clean anatase TiO2(101) surface, ordered monolayer of the carboxylic acid C12H24O2 (R-COOH → RCOO* + H*, R = undecyl, H* on a surface anion), 1-molecule cell, 2.58 molecules/nm²
functional: rev-vdW-DF2
tail gauche bond count: 0 per cell
mean number of surface anchoring bonds: 2 per molecule
average adsorbate–substrate bond length d(O–Ti): 2.07 Å

bare Mo(110), ordered monolayer of the phosphonic acid C4H11O3P (R-PO(OH)2 → RPO3H* + ½ H2, R = butyl), 4.77 molecules per nm², 1 per cell
functional: rev-vdW-DF2
tail gauche bond count: 0 per cell
mean number of surface anchoring bonds: 3 per molecule
average adsorbate–substrate bond length d(O–Mo): 2.26 Å

clean copper (100) surface, ordered monolayer of the thiol C10H5F17S (R-SH → RS* + ½ H2, R = 1H,1H,2H,2H-perfluorodecyl), 1-molecule cell, 2.63 molecules/nm²
functional: rev-vdW-DF2
remark: without the metal adatoms that real thiolates bind
tail gauche bond count: 1 per cell
mean number of surface anchoring bonds: 4 per molecule
average adsorbate–substrate bond length d(S–Cu): 2.30 Å

bare Ir(111), ordered monolayer of the thiol C12H26S (R-SH → RS* + ½ H2, R = dodecyl), 5.24 molecules per nm², 1 per cell
functional: rev-vdW-DF2
tail gauche bond count: 0 per cell
mean number of surface anchoring bonds: 3 per molecule
average adsorbate–substrate bond length d(S–Ir): 2.54 Å